- oxygen at the Σ19 (331)[1-10] symmetric tilt grain boundary in face-centered cubic copper, Cu-site substitution, d = 0.2 Å from the GB plane, GB area per solute 1.11 nm²: r2SCAN (remark: this method missed its lab check; the solute relaxes over 1 Å off that site) segregation energy from an interstitial site in bulk Cu (negative if bound) -0.50 eV
- C at the Cu/β-Si3N4 coincidence phase boundary, (111) plane of Cu against (0001) plane of β-Si3N4, most favourable interstitial site, a single solute atom per 0.50 nm², 9:1 in-plane cell ratio, misoriented by 0°, Si3N4 strained -0.3%/-0.3%: r2SCAN (remark: not checked against measurements; an idealized interface, with no sites tried inside the Si3N4) segregation energy from an interstitial site in bulk Cu (negative if bound) -1.14 eV